Computed values

With PBE, we obtain for InGaScAlO6 (R3, no. 146) an energy of mixing from InGaAl2O6 and InGaSc2O6 in the R3 structure of 19.43 meV/atom.